Computed values

When GaAl<sub>3</sub>Sb<sub>2</sub>As<sub>2</sub> (space group Cmm2, no. 35) (ε<sub>biax</sub> = +3.6% in the (001) plane) is calculated with PBEsol (remark: doubtful: the gap is so narrow that the bands may be inverted), the electron effective mass m* is 0.12 mₑ. When SnTiPb<sub>2</sub>O<sub>6</sub> (space group P4/mmm, no. 123) is calculated with r2SCAN (remark: doubtful), the electron effective mass m* is 0.76 mₑ.